Simulation summary

| formula | space group | case | theory | remark | heat of formation [eV per atom] | measured |
|---|---|---|---|---|---|---|
| La₂Zr₂SiO₉ | C2/m | - | PBEsol | - | -3.41 | - |
| KCuIn₂Se₄ | I-42m | - | PBEsol | - | -0.51 | - |
| Ta2WMoSe8 | P-6m2 | - | HSE06+D3(BJ) | doubtful: it includes the strain energy of another functional's geometry | -0.78 | - |
| Ta₂NbWCo₈ | P-4m2 | - | r2SCAN | doubtful: a missing or small moment may come from starting with too little spin, or none | 0.02 | - |
| Mg3Hg2S4Te | Imm2 | - | TPSS | doubtful: it includes the strain energy of another functional's geometry | -0.85 | - |
| Ge3S5Se | R3 | - | rMS-RPBEl | doubtful: it includes the strain energy of another functional's geometry | -0.10 | - |
| CaAu₄Sb₂ | R-3m | - | r2SCAN | - | -0.33 | - |
| CdFeC₂O₆ | R-3 | ferromagnetic configuration | r2SCAN | - | -1.47 | - |
| Cs2Zn2BiP | P-6m2 | - | TPSS | - | -0.24 | - |
| SrZrSb | I4/mmm | - | r2SCAN | - | -0.82 | - |
| Li₂TlICl₂ | I-42m | - | r2SCAN | - | -1.60 | - |
| LaPtAu₂ | C2/c | - | MACE-MPA-0 (machine-learned potential) | - | -0.81 | - |
| 75R-SiC | - | - | optB88-vdW | doubtful: it includes the strain energy of another functional's geometry | -0.30 | SiC (cubic, beta, F-43m): formation enthalpy = -65.3 kJ/mol, or -0.338 eV/atom (298.15 K) |
| Ti₂Co₃Zn | R-3m | - | PBEsol | - | -0.26 | - |
| W₅TaNi₂ | P-4m2 | - | r2SCAN | - | 0.14 | - |
| Ca₂N₂Cl | C2/c | - | PET-MAD-S 1.6 (machine-learned potential) | - | -1.40 | - |